| Compound | Space group | System | Functional | Remark | Mean ε_trans [%] |
|---|---|---|---|---|---|
| trigonal MoSiC2 | P3m1, No. 156 | -1.5% [0001] uniaxial strain | DFT (r2SCAN) | - | 0.356 |
| tetragonal ordered Zr0.5Ti0.5N | P4/mmm, No. 123 | -0.5% [001] uniaxial strain | DFT (PBE) | - | 0.105 |
| hexagonal WO3 | P6/mmm | +2% uniaxial strain along [1-100] | DFT (PBEsol) | - | -0.259 |
| tetragonal ordered Ga0.5Al0.5N | P4/mmm, No. 123 | -2% [001] uniaxial strain | DFT (PBE) | - | 0.669 |
| rhombohedral Al8BC5 | R-3m, No. 166 | +0.8% [0001] uniaxial strain | DFT (PBEsol) | - | -0.139 |
| tetragonal Al7NiPt2Ru4 | P4mm, No. 99 | -1.6% [110] uniaxial strain | DFT (r2SCAN) | - | 0.417 |
| trigonal ordered Mg0.5Zn0.5Se | P3m1, No. 156 | -0.5% [1-100] uniaxial strain | DFT (PBE) | - | 0.157 |
| In2Ga2As3Sb | R3m | +0.75% uniaxial strain along [0001] | DFT (PBEsol) | - | -0.187 |
| tetragonal V2LaLiO7 | I-4m2, No. 119 | +1% [110] uniaxial strain | DFT (r2SCAN) | - | -0.459 |
| stannite-type HgCu2SiTe4 | - | -0.75% [110] uniaxial strain | DFT (r2SCAN) | - | 0.230 |
| tetragonal CuBiSeO | P4/nmm, No. 129 | +0.8% [100] uniaxial strain | DFT (PBE) | doubtful | -0.281 |
| trigonal CuLi2N | P3m1, No. 156 | +3% [11-20] uniaxial strain | DFT (PBEsol) | - | -0.591 |
| Pd3P2S8 | P-3m1 | -3% uniaxial strain along [1-100] | PBE+D3(BJ) | - | 0.962 |
| hexagonal ordered W0.5Mo0.5SSe | P-6m2, No. 187 | -1% [1-100] uniaxial strain | PBE+D3(BJ) | - | 0.174 |
| trigonal ordered InTe0.375Se0.375S0.25 | P3m1, No. 156 | -2.4% [1-100] uniaxial strain | PBE+D3(BJ) | - | 0.628 |
| beta-tridymite SiO2 | P63/mmc, No. 194 | +0.8% [0001] uniaxial strain | DFT (PBEsol) | - | -0.215 |
| Zr3Al3C5 | P63/mmc | +2% uniaxial strain along [0001] | DFT (PBEsol) | - | -0.339 |
| tetragonal ordered Si0.5Ge0.5 | I-4m2, No. 119 | +1% [110] uniaxial strain | DFT (PBEsol) | - | -0.263 |
| trigonal Sn2CSi | P3m1, No. 156 | +2.4% [0001] uniaxial strain | DFT (PBE) | - | -0.554 |
| hexagonal NbCo3Li2O8 | P63mc, No. 186 | +1.2% [11-20] uniaxial strain | DFT (PBE) | - | -0.375 |
| stannite-type SnHgCu2Se4 | - | +3% [001] uniaxial strain | DFT (r2SCAN) | - | -1.177 |
| hexagonal VNb2Ta3N6 | P-6, No. 174 | -0.5% [0001] uniaxial strain | DFT (PBE) | - | 0.095 |
| tetragonal NbZrO4 | P4/mmm, No. 123 | +0.8% [001] uniaxial strain | DFT (PBE) | - | -0.161 |
| AlN | - | +0.5% [1-100] uniaxial strain | DFT (PBEsol) | - | -0.128 |
| trigonal ZnHg2S2Se | P3m1, No. 156 | -1% [1-100] uniaxial strain | DFT (PBE) | - | 0.343 |
| Zn2STe | R3m | +1.5% uniaxial strain along [0001] | DFT (PBE) | - | -0.349 |
| rhombohedral ordered ZnSe0.875Te0.125 | R3m, No. 160 | -0.75% [0001] uniaxial strain | DFT (PBEsol) | - | 0.188 |
| tetragonal Ni3Pt2Fe3 | P4mm, No. 99 | -3% [110] uniaxial strain | DFT (PBEsol) | - | 0.836 |
| A-type Pr2O3 | P-3m1 | -3% uniaxial strain along [1-100] | DFT (PBE) | - | 1.446 |
| trigonal ordered Hg0.5Mg0.5S | P3m1, No. 156 | -2% [0001] uniaxial strain | DFT (PBE) | - | 0.600 |
| trigonal TaHfVC3 | P-3m1, No. 164 | -0.8% [0001] uniaxial strain | DFT (PBE) | - | 0.195 |
| rhombohedral AlInCdO4 | R3m, No. 160 | -2% [0001] uniaxial strain | DFT (PBE) | - | 0.790 |